Calculated properties

BEEF-vdW on rescaled rev-vdW-DF2 geometries predicts that Mo(100) with one Mo atom 4.6 Å below the surface replaced by Sc (remark: the same calculation in rev-vdW-DF2 missed its lab check on pure metals) has a substitution energy of Sc for Mo relative to bulk Sc and bulk Mo of 0.35 eV.
r²SCAN predicts that a Zn atom (with a share of the trapped electrons; neighbours O at 2.02, 2.06 and 2.09 Å; nearest metal Ga at 2.52 Å; 1.53 Å from the defect) at an O vacancy (charge 0; the missing O was bonded to 2 Ga and 1 Zn; nearest metals Zn at 1.5 Å, Ga at 1.6 Å, Ga at 2.5 Å, Zn at 3.0 Å and Ga at 3.3 Å) in amorphous Ga-Zn oxide (Ga:Zn = 1:1) (remark: a learned potential made the glass) has a n_s(defect) − n_s(no defect) within the same atom's sphere of 0.07.
HSE06 ΔSCF gives a Si atom (bonded to 3 C at 1.77 to 1.80 Å; 2.9 Å from the defect's centre; 1.3 Å into the 4H-SiC from the interface at the Si face (0001) of 4H-SiC) at interstitial H (charge +1; 1.1 Å into the amorphous SiO2 from the interface at the Si face (0001) of 4H-SiC) in a stack of 4H-SiC/SiO₂ heterostructure formed on the polar faces (remark: atoms' shifts narrowly missed their lab check; one small model of the interface; the frozen core made Si's shifts 12% too large in test molecules) a Si 2p binding energy shift with respect to the same atom without the defect of 1.16 eV.
r²SCAN predicts that interstitial H in ZrSiO4 (space group I41/amd) (charge +1, C1 symmetry, local vibrational mode: the 3rd highest of 4, a bend or wag of H across its bond to O, in a phonon gap) (remark: its lab check passed, but had no case like this) has a harmonic isotopic shift on replacing ¹⁶O with ¹⁸O at a site 1.00 Å from the defect's H of -4.4 cm⁻¹.
DD-r²SCAN gives the Zr–N complex (Zr_In–N_O) in bixbyite In₂O₃ (ground-state configuration in each charge state) (remark: the pair may not be bound; its two charges lie on unlike sites or axes; not checked against measurements) a (+2/0) level relative to the valence band maximum of 1.83 eV, a rate of change with pressure of E_T − E_V for the (+2/0) level of -9 meV/GPa and a pressure coefficient of the (+2/0) transition level relative to the conduction band, as depth below the CBM of 45 meV/GPa.
r²SCAN gives Pd on Rh's site in RhSi (space group Pnma) a QTAIM atomic charge q(Pd) of -0.63 e, an atomic magnetic moment of palladium of 0 Bohr magnetons, a defect relaxation volume of 1.7 Å^3, a shortest Pd-Si interatomic distance of 2.45 Å and a shortest Pd-Rh interatomic distance of 2.81 Å.
harmonic transition-state theory on r²SCAN+rVV10//rev-vdW-DF2 predicts that the NiAl(100) surface reaction of H₂O* with O* to yield 2 OH* (terminating layer Al) (remark: the same calculation in rev-vdW-DF2 missed its lab check on barriers; no saddle, as the path falls straight to the products) has a lg(k_f/s⁻¹) at 200 °C, site-normalised, unit coverages of 12.6, a lg(k_f/s⁻¹) at 300 °C, site-normalised, unit coverages of 12.6, a lg(k_f/s⁻¹) at 400 °C, site-normalised, unit coverages of 12.7 and a log10 k_b (s⁻¹ per site, unit coverages) at 300 °C of 2.8.
r²SCAN predicts that AlSb (F-43m) with C on 3.12% of the Sb sites (5.4×10²⁰ cm⁻³) (periodic array of neutral dopants, at the undoped r2SCAN+rVV10 lattice) (remark: not checked against measurements) has a ⟨Δa/a⟩ expected on full cell relaxation of -0.888 %, a (Δa/a)/N_dopant of -16.60 Å^3 and a computed lattice-strain contribution to the doping-induced band gap change of -0.037 eV.
PBEsol on HSE06 geometries gives a Co atom occupying a Sn lattice site (Co_Sn) in rutile SnO₂ (space group P4₂/mnm) (charge +1, spin 1, about C2v symmetry, nucleus: Sn with 6 O at 2.04 to 2.13 Å, 3.58 Å from the atom with the most spin, mean of 2 alike) (remark: the ground state is unsure; another electronic state than HSE06's; not a gapped ground state in this method; the isotropic part lacks core polarization) an a_iso(¹¹⁹Sn) of 24.0 MHz and a ¹¹⁹Sn dipolar hyperfine coupling T (A∥ = a_iso + 2T) of -0.36 MHz.
transition-state theory on rev-vdW-DF2//r²SCAN+rVV10 gives the reaction Cl* + H* → HCl(g) (recombinative desorption) at two bonded surface atoms (Al-Cl and Sb-H) on otherwise adsorbate-free AlSb(110) surface (1.61 nm² supercell) (remark: r2SCAN+rVV10 missed its lab check on barriers; the products lie above the transition state) a log10[k(400 °C)/s⁻¹] of 3.5, a log10[k(550 °C)/s⁻¹] of 5.3 and a log10[k(700 °C)/s⁻¹] of 6.5.
r²SCAN gives beryllium-doped AlSb (F-43m) with a dopant concentration of 5.4×10²⁰ atoms/cm³ (3.12% of the aluminum replaced) (periodically repeated neutral impurity, at the pure host's r2SCAN+rVV10 lattice constants, SOC not included) (remark: the same calculation in HSE06 missed its lab check) a computed bandgap shift of the undoped host with the same number of holes and a uniform compensating background of 0.017 eV, an optical effective mass m*_opt of the dopant-free host with as many holes and a uniform neutralizing background of 0.419 m_e and an unscreened ħω_p (undoped host, same hole concentration in jellium) of 1.33 eV.
GGA-PBEsol predicts that disorder due to antisite defects in Si1 Ti1 (space group Pnma) (degree of long-range order 0.75 on a scale from 0 (random) to 1 (ordered), ferromagnetic initial guess) (remark: the lattice partly rebuilt itself on relaxing; a cell changed shape, which a film might not allow; relaxed without spin) has a N(E_F) of 0.62 states/(eV atom) and an E − E_perfect per atom of 0.285 eV/atom.